crystal & space group & case & theory & remark & result \\
\hline
baddeleyite (ZrO$_{2}$) & - & N$_{O}$ center, on the O site with 3 Zr neighbours at a mean 2.09 Å, net spin 1 μB at charge 0 and 0 μB at charge -1, in a metastable form at charge -1 & DD-r2SCAN & one charge is never the lowest (negative U); such values missed their lab check & emission width at 0 K (electron capture at charge 0) 0.57 eV \\
diamond cubic Si & Fd-3m & Au on Si's site next to B on Si's site, net spin 2 μB at charge 0 and 3 μB at charge -1 & DD-r2SCAN & the spin is unsure; the pair isn't bound at some charges; such values missed their lab check & emission width at 0 K (electron capture at charge 0) 0.10 eV; emission width at 0 K (hole capture at charge -1) 0.09 eV \\